Computed values

Calculations on hydroxylated α-Al2O3(1-102), with 4.1 terminal OH and 4.1 bridging OH per nm², after adsorbing 0.8 HF per nm² (1.22 nm² cell) with r2SCAN+rVV10 (remark: the starting surface has a lower form) yield a broken back-bond count per simulation cell of 0.
With r2SCAN+rVV10, we obtain for initially bare Rh(100), after adsorbing 13.9 N per nm² (1.15 nm² cell) (remark: a rebuilt layer, which a real surface needn't reach; its electronic state is in doubt; r2SCAN+rVV10's magnetism here may be an artefact) a broken back-bond count per simulation cell of 20.
Calculations on O/Ir(100) with 27.2 O atoms nm⁻² adsorbed on the originally clean surface (1.18 nm² cell) with r2SCAN+rVV10 (remark: a rebuilt layer, which a real surface needn't reach) yield a broken back-bond count per simulation cell of 68.
With r2SCAN+rVV10, we obtain for Cl-covered 4H-SiC(11-20) (bare starting surface, 14.9 Cl nm⁻²) (1.07 nm² cell) (remark: a rebuilt layer, which a real surface needn't reach) a broken back-bond count per simulation cell of 12.